DFT results

PbCe2ThGe4O16 [C2], (010) surface, on: anion; r²SCAN; adsorption energy of CH3 on an anion: -0.71 eV